We ran optB88-vdW//rev-vdW-DF2 on CH3C(CH3)NCH(ads) → CH3C(CH3)N(ads) + CH(ads) on NiAl(100) with Al termination (remark: not checked against measurements) and found that its reaction energy at infinite separation of the adsorbed species is -1.06 eV. When an In atom (bonded to 6 O at 2.03 to 2.61 Å) in amorphous In-Zn mixed oxide with a molar In-to-Zn ratio of 2:1 (defect-free, quenched sample 8) is calculated with HSE06 on r2SCAN geometries (remark: such values missed their lab check, which had only other elements; a learned potential made the glass), the C_Q(¹¹⁵In) is -301 MHz. When a Cd-for-Ga substitution in GaN (charge 0, spin 1/2, about Cs symmetry, nucleus: Cd with 4 N at 2.14 to 2.26 Å, part of the defect, 2.26 Å from the atom with the most spin) is calculated with DD-PBE0 on HSE06 geometries, the net unpaired spin inside the atomic Voronoi polyhedron is 0.040 electrons. When an O atom (bonded to 1 In and 3 Ga; to 3 Ga without the defect; 2.74 Å from the defect) at interstitial H (charge -1; as H on metal; nearest metals Ga at 1.5 Å, Ga at 2.7 Å, Ga at 2.8 Å, Ga at 2.9 Å and Ga at 3.1 Å) in amorphous In-Ga oxide (In:Ga = 1:5) is calculated with LAK on r2SCAN geometries (remark: such values missed their lab check; a learned potential made the glass; usually not the lowest form at this charge), the ¹⁷O NMR quadrupolar coupling parameter C_Q is 2.84 MHz. When a Cd-for-Zr substitution in baddeleyite (ZrO2) (charge -1, spin 1/2, about C1 symmetry, nucleus: Cd with 7 O at 2.16 to 2.48 Å, part of the defect, 2.48 Å from the atom with the most spin) is calculated with PBEsol on HSE06 geometries (remark: this charge is never the stable one; the isotropic part lacks core polarization), the A_iso(¹¹¹Cd) is 95.1 MHz and the axial part (A∥ − a_iso)/2 of the cadmium-111 hyperfine interaction is -13.6 MHz. When Nb on Al's site in Al7BN8 (space group Cm) (an ordered alloy, on the 4b site with 4 N neighbours at a mean 1.90 Å) is calculated with HSE06 (remark: less sure for a partly filled d or f shell; the carriers may be the host's own; a charge may not be stable; the host's gap may be too narrow), the double acceptor level (-2/-1) above Ev is 4.55 eV and the double acceptor level (-2/-1) below Ec is 0.50 eV. When an O atom (bonded to 1 Ga and 3 Zn; 2.97 Å from the defect) at interstitial H (charge -1; as H on metal; nearest metals Zn at 1.6 Å, Zn at 1.7 Å, Zn at 2.4 Å, Zn at 2.4 Å and Zn at 3.0 Å) in amorphous Ga-Zn mixed oxide with a molar Ga-to-Zn ratio of 1:5 is calculated with LAK on r2SCAN geometries (remark: such values missed their lab check; a learned potential made the glass; usually not the lowest form at this charge), the ¹⁷O NMR quadrupolar coupling parameter C_Q is -2.52 MHz. When an isolated (100)-oriented AlN film with 6 cation layers, taken from the body-centred tetragonal P42/mnm structure (indexed on a 5.3 × 5.3 × 3.1 Å cell, 2×1 cell, with 3 H2O taken up on each face per 33 Å² cell) is calculated with one-shot HSE06 on r2SCAN+rVV10 orbitals and geometries (remark: the same calculation in r2SCAN+rVV10 missed its lab check), the surface energy (mean of both faces, relative to the crystal and free H2O at 0 K) is -1.62 J/m² and the ΔE_ads per H2O vs. the bare slab (exothermic if negative) is -2.233 eV.